DFT results

With harmonic transition-state theory on optB88-vdW//rev-vdW-DF2, we obtain for the reaction [CH3][N]1[Si]2[N]([CH3])[C]12[CH3]* → cyclo[C(CH3)(NCH3)N(CH3)Si]* on Ru(10-11) (remark: the same calculation in rev-vdW-DF2 missed its lab check on barriers; a bond is so stretched that an adsorbate may be little more than its pieces; further bonds break past the saddle) a decadic logarithm of the forward rate coefficient in s⁻¹ at 200 °C of 13.0, a decadic logarithm of the forward rate coefficient in s⁻¹ at 300 °C of 13.1 and a decadic logarithm of the forward rate coefficient in s⁻¹ at 400 °C of 13.1.